DFT results

Within the study of doping limits (r²SCAN, against HSE06's band edges), orthorhombic perovskite barium titanium oxide is found to have a n-type doping limit below the conduction-band bottom of -0.67 eV and a p-type doping limit above the valence-band top of 1.04 eV.
Within r²SCAN, the (20-21) facet of V2SiC (P6_3/mmc, no. 194) is found to have a surface energy of 2.2 J/m2.
Within r²SCAN, the (190) surface of Tb2Zn2Ga3 (Cmcm) is found to have a surface energy of 1.2 J/m2.
The neutral point defect V_{Fe} in Ga6Fe6Mn (R-3m, no. 166) (under iron-rich conditions) was studied in r²SCAN, where its formation energy equals 0.6 eV.
monoclinic silver(I) carbonate was studied in r²SCAN+rVV10, where its shear modulus equals 19 GPa and its Young's modulus equals 52 GPa.
The (10-14) facet of Ga2RhFe4 (R-3m, no. 166) was studied in r²SCAN, where its surface energy equals 1.9 J/m2.
The (001) surface of Sn5Se7 (C2/m) was studied in r²SCAN, where its adsorption energy of whole CO2 in r2SCAN equals -0.14 eV.
GaSc3 (P6_3/mmc, no. 194) was studied in PBEsol, where its bulk modulus equals 64 GPa.
In the lab, Mo3P (I-42m) shows a band gap of 0 eV (a metal, no gap). trimolybdenum phosphide (I-42m, no. 121) was studied in r²SCAN, where its calculated band gap equals 0.0 eV.
InSbS4 (P2/m, no. 10) was studied in optB86b-vdW, where its formation energy equals -0.3 eV/atom.
Within derived from HSE06, and from the study of self-trapping (r²SCAN, with the carrier's self-interaction removed), ThCe2O6 (Immm, no. 71) is found to have a calculated band gap less the depth of the self-trapped hole's level of 2.76 eV.
The (111) facet of nickel disilicide (Fm-3m, no. 225) was studied in r²SCAN (remark: on (111), O next to Si, H to Ni), where its barrier to splitting adsorbed H2O in r2SCAN equals 0.44 eV, its barrier to splitting gaseous H2O in r2SCAN equals 0.19 eV and its transition-state energy for splitting H2O in r2SCAN equals 0.187 eV.
Within r²SCAN+rVV10, InZn3AgS5 (P1, no. 1) is found to have a density of 4.54 g/cm³, an energy above competing phases of 13 meV/atom and a cohesive energy of 3.42 eV/atom.
Within r²SCAN+rVV10, HfGeTe4 (Cmc2_1, no. 36) is found to have a formation energy of -0.5 eV/atom.
Within the study of doping limits (r²SCAN, against HSE06's band edges), perovskite lanthanum lutetium oxide is found to have a n-type doping limit below the conduction-band bottom of 1.07 eV and a p-type doping limit above the valence-band top of 0.67 eV.
The (310) facet of AuK2Sb (Cmcm, no. 63) was studied in r²SCAN+rVV10, where its surface energy equals 0.4 J/m2.
Within r²SCANh, stannite Cu2ZnGeS4 (I-42m) is found to have a formation energy of -0.6 eV/atom.
Within r²SCAN, the (105) facet of Mn3Si4 (I4/mmm, no. 139) is found to have a work function of 4.8 eV.
Within r²SCAN, RuReTi2 (P4/mmm, no. 123) is found to have a shear modulus of 93 GPa and a Young's modulus of 247 GPa.
Ga2Rh3Sc (Cmmm, no. 65) was studied in RPBE (remark: +1.33 eV on another face), where its adsorption energy of O less that of CO by RPBE equals 1.983 eV.
Within r²SCAN, the neutral point defect V_{Sb} in SnRh4Ti4Sb3 (P-43m, no. 215) is found to have a change of the net moment by a vacancy of 0.00 μB.
The (001) facet of Mn2Na4Si3O10 (C2/c, no. 15) was studied in r²SCAN+U, where its surface energy equals 0.4 J/m2.
V6CoNi (Pm-3) was studied in r²SCAN, where its density equals 7.11 g/cm³, its energy above competing phases equals 3 meV/atom, its cohesive energy equals 4.84 eV/atom and its states at Fermi level equals 0.98 per eV per atom.
Cu4Pd3Mn (P4/mmm, no. 123) was studied in r²SCAN, where its shear modulus equals 50 GPa and its Young's modulus equals 136 GPa.